Computed values

At the HSE06 on r2SCAN+rVV10 geometries level, a free-standing (100) film of 6 cation layers cut from non-polar orthorhombic (Pbcn) Hf0.5Zr0.5O2 (indexed on a 4.9 × 5.7 × 5.2 Å cell, Hf and Zr in alternate planes, with 1 × (O replaced by NH) on each face per 30 Å² cell) (remark: not checked against measurements; it may have no barrier to the lower form; sensitive to the arrangement of H; only metastable; the k-mesh can miss a band edge) shows an electron affinity from the bulk CBM, averaged over both surfaces of 1.26 eV.

At the r2SCAN+rVV10 level, a free-standing (101) film of 6 cation layers cut from polar orthorhombic (Pca21) ZrO2 (polar axis c, with 3 H2O taken up on each face and 1 × (H⁺ taken off on the positive face and H⁺ added on the negative face) per 37 Å² cell) (remark: not checked against measurements; sensitive to the arrangement of H; the k-mesh can miss a band edge) shows an electron affinity from the bulk CBM at the positive polar surface of 1.07 eV and an electron affinity E_vac − E_C (bulk E_C, surface with negative bound polarization charge) of 1.39 eV.